DFT results

Compound	Symmetry	System	Theory	Remark	Result	measured
BrLiO<sub>4</sub>	-	Cl dopant on a Br site (Cl<sub>Br</sub>) in a sheet, 1 of 4 replaced	DFT-PBEsol	doubtful	substitution energy -1.54 eV	-
aluminum nitride	-	-	HSE06@PBE	-	theoretical band gap E<sub>g</sub> 5.54 eV	band gap = 6.02 eV (wurtzite, 298 K)
GeSc<sub>2</sub>Te<sub>4</sub> (100)	I-4m2, no. 119	thickness t = 5.9 Å	DFT-PBEsol	-	surface formation energy 0.26 J m-2	-
Co<sub>2</sub>Pd<sub>4</sub>Si<sub>3</sub> (010)	Amm2, no. 38	thickness t = 20.6 Å	DFT (r2SCAN)	doubtful: it includes the strain energy of another functional's geometry	surface formation energy 1.95 J m-2	-